First-principles data

Na<sub>4</sub>TeSeO<sub>6</sub> (P3, No. 143) | MACE-MPA-0+D3(BJ) (machine-learned potential) (remark: doubtful: the cell and its end members may not have kept one structure) | energy of mixing from Na2TeO3 and Na2SeO3 in the P321 structure: -1.048 meV/atom